Calculated properties

Crystal; Symmetry; Functional; Remark; Result
2H-VSe2; -; r2SCAN+rVV10; -; largest spin moment on one atom 1.118 μB
Y2B2O4SeS; Cm; LMBJ; doubtful; hole mass (harmonic mean over directions) 1.127 m_e